Computed values

Within r2SCAN+rVV10, Al(NEt2)3 adsorbed on α-cristobalite SiO2(101) with 4.9 single silanols per nm² (coverage 0.61 per nm², intact) (remark: at best metastable, as a reacted form is lower in r2SCAN+rVV10) is found to have a surface preparation energy (distortion to the adsorption geometry) of 0.67 eV, an adsorbate preparation energy of 1.02 eV, an adsorbate-surface interaction energy E$_{int}$ at the adsorbed geometry of -3.23 eV and a ΔE$_c$,nl on adsorption (nonlocal dispersion term) of -0.73 eV.
Within r2SCAN+rVV10, (2,4-dimethylpentadienyl)(ethylcyclopentadienyl)ruthenium adsorbed on Si(100)-(2×1), with one Cl on each dimer atom (coverage 0.85 per nm², intact) (remark: the gap nearly closes, so it's sensitive to the cell and method) is found to have a surface preparation energy (distortion to the adsorption geometry) of 0.00 eV, an adsorbate preparation energy of 0.03 eV, an adsorbate-surface interaction energy E$_{int}$ at the adsorbed geometry of -0.61 eV and a ΔE$_c$,nl on adsorption (nonlocal dispersion term) of -0.46 eV.
tetrahydrofuran adsorbed on hydroxylated α-Al2O3(0001), with 15.3 bridging OH per nm² (undissociated, 0.73 molecules/nm²) was studied in r2SCAN+rVV10, where its surface preparation energy (distortion to the adsorption geometry) equals 0.05 eV, its adsorbate preparation energy equals 0.02 eV, its adsorbate-surface interaction energy E$_{int}$ at the adsorbed geometry equals -0.75 eV and its ΔE$_c$,nl on adsorption (nonlocal dispersion term) equals -0.29 eV.
Within r2SCAN+rVV10, CO/m-HfO$_2$(001) (clean surface) (undissociated, 0.95 molecules/nm²) (remark: the surface is metastable, as it has a lower form; a bond of the surface opens) is found to have a surface preparation energy (distortion to the adsorption geometry) of 1.82 eV, an adsorbate preparation energy of 0.89 eV, an adsorbate-surface interaction energy E$_{int}$ at the adsorbed geometry of -4.14 eV, a ΔE$_c$,nl on adsorption (nonlocal dispersion term) of -0.20 eV, a ΔZPE_ads of 0.11 eV and a highest normal-mode wavenumber of the adsorbate in the harmonic approximation of 1461 cm⁻¹.
RuO$_4$/O-terminated TiN(111), the O filling every site of the would-be next N layer (undissociated, 1.08 molecules/nm²) was studied in r2SCAN+rVV10 (remark: an idealized termination; a bond of the surface opens), where its surface preparation energy (distortion to the adsorption geometry) equals 4.45 eV, its adsorbate preparation energy equals 3.16 eV, its adsorbate-surface interaction energy E$_{int}$ at the adsorbed geometry equals -10.77 eV, its ΔE$_c$,nl on adsorption (nonlocal dispersion term) equals -0.05 eV, its ΔZPE_ads equals -0.02 eV and its highest normal-mode wavenumber of the adsorbate in the harmonic approximation equals 968 cm⁻¹.
OH adsorbed on hydroxylated anatase TiO2(001), with 4.7 terminal OH per nm² (coverage 0.78 per nm², intact) was studied in r2SCAN+rVV10 (remark: the real surface's reconstruction is left out), where its surface preparation energy (distortion to the adsorption geometry) equals 0.65 eV, its adsorbate preparation energy equals 0.00 eV, its adsorbate-surface interaction energy E$_{int}$ at the adsorbed geometry equals -1.56 eV, its ΔE$_c$,nl on adsorption (nonlocal dispersion term) equals -0.18 eV, its ΔZPE_ads equals 0.14 eV and its highest normal-mode wavenumber of the adsorbate in the harmonic approximation equals 3671 cm⁻¹.
SF$_6$ on a (2×2)-O overlayer at fcc hollows on Ir(111), θ_O = 1/4 ML (undissociated, 0.98 molecules/nm²) was studied in r2SCAN+rVV10, where its surface preparation energy (distortion to the adsorption geometry) equals 0.00 eV, its adsorbate preparation energy equals 0.00 eV, its adsorbate-surface interaction energy E$_{int}$ at the adsorbed geometry equals -0.36 eV and its ΔE$_c$,nl on adsorption (nonlocal dispersion term) equals -0.29 eV.